DFT results

yttrium-doped wurtzite GaN (16.7% of cation sites), (0001) film at +1% biaxial strain, one quasi-random Ga40Y8N48 cell
functional: r²SCAN+rVV10
mean Born effective charge of Ga (perpendicular to c): 2.69 e
mean Born effective charge of Ga (along c): 2.77 e
mean Born effective charge of Y (perpendicular to c): 3.19 e
mean Born effective charge of Y (along c): 3.53 e
mean Born effective charge of N (perpendicular to c): -2.77 e
mean Born effective charge of N (along c): -2.90 e

chain-C6 adsorbed on Ru(10-15), chain-C6: a chain of bare carbon atoms
functional: RPBE//rev-vdW-DF2
remark: the same calculation in rev-vdW-DF2 missed its lab check
formation energy (against CH4(g) and H2(g)): 9.87 eV

zinc-blende GeSi, technetium on the silicon site, an ordered alloy, net spin 1 μB at charge 0 and 0 μB at charge -1
functional: HSE
remark: such barriers missed their lab check, and real ones can be far lower
classical capture barrier from the configuration-coordinate curves (electron capture at charge 0): 1.39 eV
Marcus capture barrier (electron capture at charge 0): 1.61 eV
Marcus capture barrier (hole capture at charge -1): 0.61 eV

unsupported (011) nanosheet comprising 8 cationic layers of antipolar Pbca-Hf0.5Zr0.5O2, indexed on a 10.0 × 5.2 × 5.1 Å cell, Hf and Zr in alternate planes, bare
functional: r²SCAN+rVV10
remark: not checked against measurements
mean bond length in cation layer 7 (counted from the face with the higher vacuum level): 2.136 Å
mean bond length in cation layer 8 (counted from the face with the higher vacuum level): 2.040 Å

rutile germanium dioxide, nickel on the germanium site, in its lowest form at each charge
functional: HSE
remark: not checked against measurements
transition level above valence band (0/-1): 1.19 eV
pressure coefficient of the transition level's height above the valence band (0/-1): 29 meV/GPa
pressure coefficient of the transition level's depth below the conduction band (0/-1): 24 meV/GPa

Ti–ligand bond scission in Ti(CH3CH(CH2)CH3)(CH3)Cl2* giving Ti(CH3)Cl2* + CH3CH(CH2)CH3* over Al-terminated Al3Ti(110)
functional: rev-vdW-DF2
remark: this method missed its lab check
activation barrier from the adsorbed reactant: 0.53 eV

β-Si3N4(0001) with 6.0 OH/nm² and 6.0 NH/nm², tris(acetylacetonato)ruthenium adsorbed, 1.50 nm² cell
functional: optB88-vdW//r²SCAN+rVV10
remark: not checked against measurements; a lower, reacted state exists; the slab has a lower form
molecular adsorption energy (negative if bound): -1.17 eV

the aqueous oxidation of the In-P bond of In(OH)2(H2O)-PH2 (a cluster model of InP) by HO2⁻, 3 further explicit waters, etchant at 1 mol/L, multistep oxidation
functional: ωB97M-V/SMD//B3LYP-D4
remark: this method missed its lab check; probably too high, as this functional overestimates saddles with a long O-O bond; includes the metal's uptake of water; the metal may hold too few waters
electronic energy of the first transition state relative to the separated reactants (P-O forms, O-O breaks and 2 H transfers): 24.3 kJ/mol

Ag at the Σ13 (510)[001] symmetric tilt grain boundary in bcc Mo, most stable site, one solute atom per 0.76 nm²
functional: r²SCAN
shortest Ag-Mo distance from the solute: 2.93 Å
Bader charge of the Ag solute: -0.47 e
Voronoi volume of the Ag solute: 19.7 Å³

bare WC(0001), ending in W, tetrakis(dimethylamido)hafnium adsorbed, 0.88 nm² cell
functional: transition-state theory on rev-vdW-DF2//r²SCAN+rVV10
remark: not checked against measurements
Arrhenius activation energy of molecular desorption (250 °C): 3.58 eV
log10 of the rate constant of molecular desorption in s⁻¹ (150 °C): -18.5
log10 of the rate constant of molecular desorption in s⁻¹ (250 °C): -10.3
log10 of the rate constant of molecular desorption in s⁻¹ (350 °C): -4.8
log10 of the rate constant of molecular desorption in s⁻¹ (450 °C): -0.8

isolated Cr⁰–Sb⁰ atom pair, lowest electronic state found
functional: scalar-relativistic r²SCAN
energy of the next electron configuration found above the lowest (1.8 Å apart): 0.79 eV
energy of the next electron configuration found above the lowest (2.2 Å apart): 0.86 eV
energy of the next electron configuration found above the lowest (2.4 Å apart): 0.66 eV

ZnInGaO4 (R3m), Sb on Ga's site, ordered model, neutral, 1e20 defects/cm³, 300 K, relaxation-time approximation
functional: r²SCAN + T-matrix and Boltzmann transport
remark: this method missed its lab check; the real, disordered material conducts heat much less well; rough, as an atom is too loosely held to be harmonic
phonon frequency (below which 50% of the heat is carried): 1.9 THz
phonon mean free path (below which 50% of the heat is carried): 64 nm

free-standing (100) slab of tetragonal (P42/nmc) ZrO2 with 8 cation layers, indexed on a 3.6 × 3.6 × 5.2 Å cell, with 3 HF taken up on each face per 37 Å² cell
functional: LDA on r²SCAN+rVV10 geometries
remark: not checked against measurements
energy of the crystal that it was cut from relative to the bulk monoclinic (P21/c) phase: 54.7 meV per cation

beta-gallium oxide, technetium on the gallium site, on the Ga site with 6 O neighbours at a mean 2.00 Å, net spin 2 μB at charge +2 and 3 μB at charge +1
functional: HSE
remark: such energies were too low in their lab check
vertical emission energy if radiative (electron capture at charge +2): 2.34 eV

HfO2/SiO2/(001) Si heterostructure, Si atom (bonded to 1 O at 1.65 Å, 1 Cl at 2.08 Å and 2 Si at 2.29 to 2.31 Å; bonded to the added Cl; 0.8 Å into the Si from the Si/SiO2 interface at the channel's upper face) at a Si dangling bond (backed by two Si and one O) with added Cl (charge 0; 0.2 Å into the Si from the Si/SiO2 interface at the channel's upper face) in a stack
functional: HSE
remark: one small model of the interface
intrinsic-atomic-orbital (IAO) charge of Si (ground state): 0.83 e

Sc_Al–V_N pair at the 180° domain wall lying in the (10-10) plane of wurtzite AlN, the zigzag inversion boundary IDB*, charge +1, defect at (0.333, 0.667, 0) and (-0.333, 0.333, 0) of the non-polar parent's cell, one defect per 93 Å² of wall, wall moving held flat
functional: PBEsol on r²SCAN+rVV10 geometries
remark: not checked against measurements; uncorrected for its images' field, which can attract the wall
highest overall climb for the wall to pass the defect (easier direction): 3.168 eV
highest overall climb for the wall to pass the defect (harder direction): 3.199 eV

a-In–Ga–Zn–O with cation ratio In:Ga:Zn = 3:1:1, Zn atom (bonded to 4 O; to 5 O without the defect; 2.28 Å from the defect) at an O vacancy (charge +2; the missing O was bonded to 2 In and 2 Zn; nearest metals In at 2.0 Å, Zn at 2.3 Å, Zn at 2.3 Å, In at 3.0 Å and Zn at 3.4 Å)
functional: r²SCAN
remark: not checked against measurements; a learned potential made the glass; includes a lasting rearrangement of the glass; without the cell's charged background, about 0.2 eV higher per unit of positive charge; with the core hole its sign may differ
initial-state Zn 1s binding-energy shift (relative to its element's mean in the defect-free film): 0.20 eV
initial-state Zn 1s binding-energy shift (relative to the same atom without the defect): 0.40 eV

amorphous In-Ga oxide (In:Ga = 1:5), In atom (bonded to 6 O; 3.87 Å from the defect) at an O vacancy holding one H (charge +1; as H on metal; the missing O was bonded to 1 In and 3 Ga; nearest metals Ga at 2.0 Å, In at 2.3 Å, Ga at 2.4 Å, Ga at 2.9 Å and In at 3.6 Å)
functional: LAK on r²SCAN geometries
remark: such values missed their lab check, which had only other elements; a learned potential made the glass
quadrupole coupling C_Q of ¹¹⁵In: -181 MHz

one Ag atom on free-standing monolayer InSe with one Se vacancy in the upper face, where it lands from below
functional: r²SCAN+rVV10
remark: this method missed its lab check
height above the sheet's mid-plane: -4.10 Å

nitrogen substituting for oxygen together with added hydrogen near the amorphous HfO2/amorphous In3GaZn2O8 interface, 6.4 Å into the amorphous In3GaZn2O8 from interface 1
functional: HISS
remark: one site in one model; shallow levels aren't counted; the passivant doesn't stay bonded at the defect; includes a wider rearrangement of the stack
stable charge with the Fermi level at the VBM of amorphous In3GaZn2O8: 4 e
stable charge with the Fermi level at the CBM of amorphous In3GaZn2O8: 0.00 e

the aqueous half-reaction [Cu(C6H4O2)(H2O)2] + e⁻ ⇌ [Cu(C6H5O2)(OH)]⁻ + H2O, ligand, in any protonation state: catecholate
functional: LC-ωPBE-D3(BJ)/SMD//B3LYP-D4 with no outer waters and a literature proton hydration energy
remark: the same calculation in ωB97M-V/SMD missed its lab check; the method's mean absolute error on like measurements is 0.44 V; a ligand is largely a radical, so the oxidation state is only formal
standard reduction potential vs SHE: 0.29 V

wurtzite ZnO (P63mc), Bi on Zn's site, in its lowest form at each charge
functional: HSE
remark: not checked against measurements
relaxation volume (charge +2, Fermi level at the valence band top): 17.3 Å³
relaxation volume (charge +2, Fermi level at the conduction band bottom): 22.5 Å³
slope of the formation energy with tensile biaxial strain in the (001) plane (charge +2, Fermi level at the valence band top): -217 meV/%
slope of the formation energy with tensile strain under uniaxial stress along [100] (charge +2, Fermi level at the valence band top): -61 meV/%

aqueous conversion of [Sc(NH3)(H2O)7]³⁺ (square antiprismatic, singlet) to [Sc(NH3)(H2O)5]³⁺ (octahedral, singlet), balanced by liquid water
functional: PBE0-D3(BJ)/SMD//B3LYP-D4 with no outer waters
remark: not checked against measurements
standard Gibbs energy change at 25 °C: -17.0 kJ/mol

the gas-phase ion-pair formation e⁻ + FeBr2(CO)2 → FeBr2(CO)⁻ + CO⁺ + e⁻
functional: PBE0-D3(BJ)//ωB97X-D3(BJ)
remark: not checked against measurements
thermochemical threshold energy at 0 K: 12.01 eV